First-principles data

Task: estimate the RPBE result for the point defect Ar_Al in ruthenium aluminide (RuAl) (Pm-3m, no. 221) (remark: not checked against measurements).
Answer: relative formation energy of Ar (most stable site = 0) under extreme Ru-rich conditions, at which a native defect forms at no energy cost 0.61 eV, relative formation energy of Ar (most stable site = 0) under extreme Al-rich conditions, at which a native defect forms at no energy cost 2.69 eV and ΔE_f relative to the most stable Ar site (midpoint chemical potentials) 1.65 eV